PET-OMat-S (machine-learned potential) gives Nb substituting for Hf in FeB-type HfSi (Pnma) (1 in 16) a substitution energy of 0.44 eV.